Computed values

formula & space group & system & functional & mean transverse normal strain [%] \\
\hline
GaAlNAs & P3m1, trigonal & uniaxially strained by -1.5% along [0001] & DFT (PBE) & 0.358 \\